Within hybrid DFT (HSE06), BaTaNO2 (space group P4mm) (remark: doubtful: two programs disagree under PBEsol) is found to have a calculated lowest direct band-gap energy E_dir of 2.776 eV.

Within vdW-DF2, RbBiS2 (space group R-3m) is found to have a calculated lowest direct band-gap energy E_dir of 1.536 eV.

ordered MgBr0.5I1.5 (space group Pm) (uniaxial strain ∥ [010]: -1.5%) was studied in r2SCAN+D3(BJ), where its calculated lowest direct band-gap energy E_dir equals 4.230 eV.

Ba2LaNbO6 (space group R-3) was studied in MVS, where its calculated lowest direct band-gap energy E_dir equals 3.864 eV.

ordered Mg0.75Hg0.25O (space group P-6m2) was studied in CAM-B3LYP, where its calculated lowest direct band-gap energy E_dir equals 4.063 eV.

Within HISS, F (space group I4/m) is found to have a calculated lowest direct band-gap energy E_dir of 8.190 eV.

LaAuO2 (space group R-3m) (external pressure of 4 GPa) was studied in HISS, where its calculated lowest direct band-gap energy E_dir equals 4.094 eV.

NaScBi2O6 (space group R3) (biaxial ε∥ = +3%, (0001) plane) was studied in WC, where its calculated lowest direct band-gap energy E_dir equals 0.623 eV.

Within PBEsol+D3(BJ), ordered Mg0.75Zn0.25O (space group C2/m) (biaxial ε∥ = -1.6%, (010) plane) is found to have a calculated lowest direct band-gap energy E_dir of 3.826 eV.

Within DFT (r2SCAN), Ba2SiSe5 (space group Cm) is found to have a calculated lowest direct band-gap energy E_dir of 1.354 eV.

Pb5SnTe6 (space group C2/m) (biaxial ε∥ = +1.5%, (100) plane) was studied in hybrid DFT (HSE06), where its calculated lowest direct band-gap energy E_dir equals 0.863 eV.

MgCu2In2S5 (space group Cm) (+3% biaxial strain in the (010) plane) was studied in hybrid DFT (HSE06), where its calculated lowest direct band-gap energy E_dir equals 1.107 eV, its strain energy equals 13.72 meV atom⁻¹ and its mean in-plane normal stress in the tension-positive convention equals 3.282 GPa.